Zn7HgS8 (P3m1) by MACE-MPA-0 (machine-learned potential) → lowest optical phonon frequency at Γ (imaginary shown as negative) 43.61 cm-1